Formula & Space group & System & Functional & Lowest optical phonon at the zone centre (negative if imaginary) [cm⁻¹] \\
\hline
NbRuSb & F-43m & on the lattice of NbCoSb & DFT-PBE & 221.7 \\
InGaPSb & P3m1 & +2.4% biaxial strain in the (0001) plane, other dimensions held & DFT-PBEsol & 44.68 \\
AlGaInP3 & P3m1 & - & DFT-PBEsol & 58.76 \\
wurtzite BP & - & - & DFT-PBE & 220.3 \\